Simulation summary

Crystal, System, Functional, Remark, ΔEB(In 3d) with respect to the pristine-film In average [eV]
amorphous InGaZnO4, "In atom (with a share of the trapped electrons; neighbours O at 2.18, 2.19, 2.33, 2.35 and 2.49 Å; nearest metal In at 2.94 Å; 5.32 Å from the defect) at interstitial H (charge -1; as a hydroxyl; nearest metals Zn at 2.3 Å, Ga at 2.4 Å, Zn at 2.6 Å, Ga at 2.7 Å and Zn at 2.7 Å)", r2SCAN ΔSCF, "not checked against measurements; a learned potential made the glass; the structure isn't a minimum in HSE06; it may ionize in a larger cell; metals trap two of the electrons, and in HSE06 such forms are almost never as stable as charge +1; includes a lasting rearrangement of the glass; without the cell's charged background, about 0.2 eV higher per unit of positive charge", -0.50